Calculated properties

Within PBE, AgCdVO4 (Pnma) (-1.2% uniaxial strain along [001]) is found to have a conduction-band effective mass of 0.93 m_0.

Within GLLB-SC, ordered Ge0.5Si0.5O2 (#65) is found to have a conduction-band effective mass of 0.38 m_0.

K2PtC2 (P-3m1) (+1% uniaxial strain along [11-20]) was studied in PBE (remark: doubtful), where its conduction-band effective mass equals 0.26 m_0.

GeSiN2O (#9) (+2% strain applied along the [010] axis) was studied in BLYP, where its conduction-band effective mass equals 0.50 m_0.

Within MS2, defect chalcopyrite HgGa2Se4 (+1.5% strain applied along the [001] axis) is found to have a conduction-band effective mass of 0.13 m_0.

ordered In0.2Ga0.4Al0.4N (#160) ((11-20) in-plane biaxial strain of -2.4%, no out-of-plane cell relaxation) was studied in PBEsol, where its conduction-band effective mass equals 0.21 m_0.

brownmillerite Ba2In2O5 (-1% strain applied along the [100] axis) was studied in WC, where its conduction-band effective mass equals 0.25 m_0.

orthorhombic ZnSiN2 (Pna21) (+3% uniaxial strain along [010], other dimensions held) was studied in PBE, where its conduction-band effective mass equals 0.31 m_0.

Within PBEsol, YAuOS (#156) (remark: doubtful: the gap is so narrow that the bands may be inverted) is found to have a conduction-band effective mass of 0.22 m_0.

ordered Ga0.8Al0.2N (#119) (biaxially strained by -0.75% in the (100) plane) was studied in PBEsol, where its conduction-band effective mass equals 0.19 m_0.

Within PBEsol, scheelite-type ZrGeO4 is found to have a conduction-band effective mass of 0.86 m_0.

cubic K2PtBr6 (Fm-3m) (+3.6% shear strain between [110] and [001]) was studied in TASK, where its conduction-band effective mass equals 0.60 m_0.

Within RPBE, Zr3Si5C8 (#156) (+2% strain applied along the [0001] axis) is found to have a conduction-band effective mass of 0.84 m_0.

Within PBE+D3(BJ), ordered W0.75Mo0.25S2 (#25) (biaxially strained by -0.5% in the (010) plane) (remark: doubtful) is found to have a conduction-band effective mass of 0.58 m_0.

Mg2HfSnO6 (#225) (under an applied pressure of 4.5 GPa) was studied in PBE, where its conduction-band effective mass equals 0.26 m_0.

CuSbOSe (#160) was studied in PBEsol (remark: doubtful), where its conduction-band effective mass equals 0.52 m_0.